formula, symmetry, system, method, result
vanadium pentasulfide, "Cmmm, no. 65", -, DFT-PBE, mean atomic volume 22.0 Å^3/atom
ZrTiSn₂Se₈ (zirconium titanium tin selenide), -, 2D sheet, DFT-PBEsol, electron effective mass 0.97 m0
EuRhGe, P213, -, PBE+U, ΔHf -0.64 eV atom⁻¹
HfZrTi₂O₈ (hafnium zirconium titanium oxide), "P-4m2, no. 115", "biaxial ε∥ = -2.4%, (110) plane", HSEsol, calculated energy band gap 3.58 eV